When rhombohedral GaBAs2 (#160) is calculated with SevenNet-0 (machine-learned potential), the ΔHf is 0.00 eV atom⁻¹.

Experiment gives CoSi (P213) a formation enthalpy of -0.5203 eV/atom (298 K). When B20 CoSi (#198) is calculated with MACE-MPA-0 (machine-learned potential), the ΔHf is -0.61 eV atom⁻¹.